DFT results

Task: estimate the DFT-r2SCAN result for a Bi substitutional on vanadium in rutile VO2 (space group P4_2/mnm) (1-in-8 replacement).
Answer: density of states within about 0.4 eV of the Fermi level 0.359 states/eV per atom, spin polarisation near the Fermi level 93.46 %, net spin moment of the cell 6.001 μB and largest spin moment on one atom 1.142 μB

Task: estimate the MS2 result for Ti2Nb2CN3 (space group I4/mmm).
Answer: density of states within about 0.4 eV of the Fermi level 0.398 states/eV per atom

Q: What does DFT-PBE give for a neutral Te-on-Cu antisite in a sheet of copper telluride (CuTe) (calculated in a cell of 32 atoms)?
A: The density of states within about 0.4 eV of the Fermi level is 0.489 states/eV per atom.

Q: What does DFT-r2SCAN give for a S substitutional on C in TiMo3C2N2 (space group P-3m1) (1-in-8 replacement)?
A: The density of states within about 0.4 eV of the Fermi level is 0.343 states/eV per atom.

Q: What does DFT-PBE give for Hf5N5S2 (space group C2/m)?
A: The density of states within about 0.4 eV of the Fermi level is 0.099 states/eV per atom.

Task: estimate the DFT-PBEsol result for Sn3Ge4Si2C (space group Cm).
Answer: density of states within about 0.4 eV of the Fermi level 0.091 states/eV per atom

Q: What does DFT-PBE give for a Cl substitutional on Br in a sheet of ordered YCI0.5Br0.5 (1-in-4 replacement)?
A: The density of states within about 0.4 eV of the Fermi level is 0.240 states/eV per atom.

Q: What does WC give for cadmium nickel oxide (CdNi2O4) (space group Fd-3m)?
A: The density of states within about 0.4 eV of the Fermi level is 0.509 states/eV per atom, the spin polarisation near the Fermi level is 76.36 % and the largest spin moment on one atom is 0.741 μB.

Q: What does DFT-r2SCAN give for alpha2-Ti3Ga?
A: The density of states within about 0.4 eV of the Fermi level is 0.869 states/eV per atom.

Task: estimate the DFT (LDA) result for neutral interstitial Li in Li (space group Im-3m) (calculated in a cell of 54 atoms).
Answer: density of states within about 0.4 eV of the Fermi level 0.482 states/eV per atom

Q: What does DFT-PBE give for Ti5CN4 (space group R-3m)?
A: The density of states within about 0.4 eV of the Fermi level is 0.392 states/eV per atom.

Task: estimate the DFT-PBE result for a neutral vacant Nb site in ordered Ta0.5Nb0.5C (space group P-6m2) (calculated in a cell of 32 atoms).
Answer: density of states within about 0.4 eV of the Fermi level 0.323 states/eV per atom

Q: What does DFT-r2SCAN give for HfZr2N3 (space group P-3m1)?
A: The density of states within about 0.4 eV of the Fermi level is 0.320 states/eV per atom.

Q: What does DFT-PBE give for SnGe (space group F-43m)?
A: The density of states within about 0.4 eV of the Fermi level is 0.047 states/eV per atom.

Task: estimate the DFT-PBEsol result for a C substitutional on B (site 2 of 3) in molybdenum boride (MoB2) (space group P6_3/mmc) (doped with 12.5% carbon).
Answer: density of states within about 0.4 eV of the Fermi level 0.389 states/eV per atom

Task: estimate the DFT (LDA) result for a P substitutional on Se in a sheet of hafnium selenide (HfSe2) (doped with 12.5% phosphorus).
Answer: density of states within about 0.4 eV of the Fermi level 0.267 states/eV per atom

Task: estimate the DFT-PBEsol result for Li8In4AlGaAs2 (space group C2/m).
Answer: density of states within about 0.4 eV of the Fermi level 0.291 states/eV per atom

Task: estimate the optB88-vdW result for a neutral Nb-on-Ta antisite in ordered Ta0.5Nb0.5P (space group Imm2) (calculated in a cell of 32 atoms).
Answer: density of states within about 0.4 eV of the Fermi level 0.342 states/eV per atom

Task: estimate the PW91 result for Ti3C2Ge MAX phase.
Answer: density of states within about 0.4 eV of the Fermi level 0.319 states/eV per atom

Q: What does DFT (LDA) give for TaMoS2Se2 (space group P-6m2) ((0001) biaxial strain ε∥ = -3%, ordered-cell indexing) (remark: doubtful)?
A: The density of states within about 0.4 eV of the Fermi level is 0.439 states/eV per atom.

Task: estimate the DFT-PBE result for neutral interstitial Ag in Mg-Ag-In compound Mg2Ag3In3 (space group P-6m2) (calculated in a cell of 24 atoms) (remark: doubtful).
Answer: density of states within about 0.4 eV of the Fermi level 0.352 states/eV per atom

Q: What does DFT-r2SCAN give for a Sb substitutional on Si (site 3 of 3) in ordered PtGe0.25Si0.75 (space group Pm) (1-in-12 replacement)?
A: The density of states within about 0.4 eV of the Fermi level is 0.256 states/eV per atom.

Task: estimate the DFT-PBE result for a neutral vacant Mo site in rutile MoO2 (calculated in a cell of 24 atoms).
Answer: density of states within about 0.4 eV of the Fermi level 0.491 states/eV per atom, spin polarisation near the Fermi level 24.35 %, net spin moment of the cell 7.731 μB and largest spin moment on one atom 1.617 μB

Task: estimate the optB88-vdW result for a Cu substitutional on Li in Li-Ag compound Li3Ag (space group P6_3/mmc) (1-in-18 replacement).
Answer: density of states within about 0.4 eV of the Fermi level 0.329 states/eV per atom